Computed values

Formula & Space group & System & Method & Remark & Result \\
\hline
Sn$_3$Ni$_2$RhSc$_3$ & - & (10$\bar{1}$0)-cut slab, around 13 Å in thickness, indices relative to the ordered structure's axes & HSE06 & - & E$_{vac}$ − E$_F$ 3.72 eV \\
L12 CuAu$_3$ & - & Ta$_\text{Cu}$ center, 1 out of 8 & PBEsol & - & electronic DOS in a window of about ±0.4 eV centered on the Fermi energy 0.421 states/eV per atom \\
A15 trivanadium silicide & Pm$\bar{3}$n, #223 & Cr$_\text{V}$ center, 16.7% Cr-doped & MN12-SX & - & electronic DOS in a window of about ±0.4 eV centered on the Fermi energy 0.686 states/eV per atom \\
GaAl2N2P & P3m1 & - & PET-OMAD-S (machine-learned potential) & - & average volume per atom 13.6 Å³/atom \\
CoLaC (001) & P2$_1$/c, #14 & 11.1 Å thick layer & HSE12s+SOC & doubtful & theoretical smallest direct gap 0.361 eV \\
Nb2MoSe6 & C2/m & sheet, 1 layer & r²SCAN+D3(BJ) & - & electronic DOS in a window of about ±0.2 eV centered on the Fermi energy 0.319 states/eV per atom \\
SnTi$_2$ (001) & I4/mmm, #139 & 13.5 Å thick layer & LDA & - & electronic DOS in a window of about ±0.2 eV centered on the Fermi energy 1.863 states/eV per atom \\
CuNi$_4$Co$_3$ & P2/m, #10 & neutral Ni$_\text{Co}$ center (site 1 of 2), supercell of 32 atoms & HSEsol & - & electronic DOS in a window of about ±0.4 eV centered on the Fermi energy 0.271 states/eV per atom; spin polarisation near the Fermi level -25.23 %; total magnetization of the cell 34.5 μ_B; highest spin moment of any atom 2.192 μ_B \\
SnTiS$_2$Se$_2$ & Imm2, #44 & - & PET-OMat-S (machine-learned potential) & without LO-TO splitting & highest Γ-point phonon frequency 328 1/cm \\
Y$_4$SrSe$_5$ & R$\bar{3}$m, #166 & neutral Vac$_\text{Y}$ center (site 1 of 2), supercell of 30 atoms & r2SCAN & - & average outward relaxation of the first-neighbor shell around the defect 0.001 angstrom; maximum change in position of a host atom 0.099 angstrom \\
Ge$_3$PO$_4$F$_3$ & P1, #1 & - & HSE06 & - & bulk modulus B$_0$ 9 GPa \\
Co3Si & Cmcm & (001) surface, 5.5 Å film & r2SCAN & - & net magnetic moment μ 1.14 Bohr magnetons per atom \\
CrMo$_7$N$_8$ & P3m1, #156 & In$_\text{Mo}$ center (site 3 of 3), 1 out of 14 & TM & - & electronic DOS in a window of about ±0.4 eV centered on the Fermi energy 0.444 states/eV per atom; spin polarisation near the Fermi level -9.40 %; total magnetization of the cell 0.942 μ_B; highest spin moment of any atom 1.600 μ_B \\
CdInAsS & R3m & Zn substituting for Cd, 1 in 7 & r2SCAN & - & cell parameter a 4.230 angstrom; cell parameter along the c axis 20.59 angstrom; mean dopant-site bond length (CN = 4) 2.431 angstrom; relative variation of the volume per atom -1.608 % \\
In$_2$Au$_4$SbBi & I4/mmm, #139 & - & r2SCAN & - & electronic DOS in a window of about ±0.4 eV centered on the Fermi energy 0.402 states/eV per atom \\
Pt3Cu & C2/m & neutral N interstitial, 36-atom cell & PBEsol & - & electronic DOS in a window of about ±0.4 eV centered on the Fermi energy 0.944 states/eV per atom \\
NiGeP3 & Cc & - & PBEsol & without LO-TO splitting & highest Γ-point phonon frequency 497 1/cm \\
La2Pd4InAl3 & C222 & neutral Al vacancy (5-fold site), 30-atom cell & PBEsol & - & electronic DOS in a window of about ±0.4 eV centered on the Fermi energy 0.642 states/eV per atom \\
NiCoB$_2$ & Pmc2$_1$, #26 & - & r2SCAN & - & electronic DOS in a window of about ±0.4 eV centered on the Fermi energy 0.476 states/eV per atom; G$_H$ 137.7 GPa; polycrystalline Young's modulus (Hill) 358.2 GPa; ΔH$_{mix}$ relative to CoB (Pnma) and NiB (Pnma) 14.27 meV atom⁻¹; Poisson's ratio (Hill) 0.300; speed of sound (longitudinal, polycrystalline) 8.044 km/s \\
Ga$_3$PtBa (100) & I4mm, #107 & 11.2 Å thick layer & optB88-vdW & doubtful: it includes the strain energy of another functional's geometry & E$_{surf}$ 0.89 J/m^2 \\
SrZrSe3 & Pnma & (010) surface, 7.9 Å film & LDA & - & EA 4.25 eV \\
Ge$_5$Si & P2/m, #10 & - & r2SCAN & - & theoretical widest gap in the density of states around E$_F$ 0.506 eV; theoretical electronic gap between occupied and empty levels 0.506 eV \\
La8As3PSe4 & R-3m & Hf substituting for La (next to 2 As, 1 P and 3 Se), 1 in 16 & r2SCAN & - & electronic DOS in a window of about ±0.4 eV centered on the Fermi energy 0.430 states/eV per atom \\
Ru$_2$BaBP & I4mm, #107 & - & HSE06 & doubtful: it includes the strain energy of another functional's geometry & enthalpy of formation -0.76 eV atom⁻¹ \\